the aqueous cleavage of the Si-N bond of SiCl(OH)2-NHSiH3 (a cluster model of nitride with leftover Cl) by HF2⁻ with NH4⁺ (3 further explicit waters, etchant at 1 mol/L, its parts already together, associative path) was studied in PBE0-D3(BJ)/SMD//B3LYP-D4 (remark: this method missed its lab check), where its Gibbs energy of the product complex relative to the separated reactants (25 °C) equals -40.7 kJ/mol.